SiC (silicon carbide) (F$\bar{4}$3m), Ga_Si at the C-core Lomer edge dislocation, Burgers vector 1/2⟨110⟩, line along ⟨110⟩, glide plane (001), core structure: 5/7 ring, one defect per 12.3 Å of line
functional: r2SCAN
remark: this method missed its lab check in Si; the crystal between the cell's cores is strongly sheared
dislocation binding energy of the defect with charge -1, positive if attractive: 1.31 eV

ZnS (zinc sulfide) (F$\bar{4}$3m), oxygen on the sulfur sublattice at the S-core 30° Shockley partial dislocation, Burgers vector 1/6⟨112⟩, line along ⟨110⟩, glide plane (111), core structure: glide set, unreconstructed, one defect per 15.2 Å of line
functional: HSE06 on r2SCAN geometries
remark: the same calculation in r2SCAN missed its lab check in Si
dislocation binding energy of the defect with charge 0, positive if attractive: 0.71 eV

AlSb (F-43m), Te on Sb's site at the Al core of the 30° Shockley partial, Burgers vector 1/6⟨112⟩, line along ⟨110⟩, glide plane (111), core structure: glide set, with its core atoms paired along the line, one defect per 17.5 Å of line
functional: r2SCAN
remark: this method missed its lab check in Si; includes the potential of a charged line, which depends on the cell
dislocation binding energy for a Fermi level 0.14 eV above the valence band maximum, positive if attractive: 0.34 eV
dislocation binding energy for a Fermi level 1 eV above the valence band maximum, positive if attractive: 0.34 eV

GaAs (F-43m), interstitial O at the Ga core of the Frank partial of vacancy type, Burgers vector 1/3⟨111⟩, line along ⟨110⟩, fault plane (111), lowest core structure found, one defect per 16.0 Å of line
functional: dielectric-dependent r2SCAN hybrid on r2SCAN geometries
remark: the same calculation in r2SCAN missed its lab check in Si
dislocation binding energy of the defect with charge 0, positive if attractive: 1.50 eV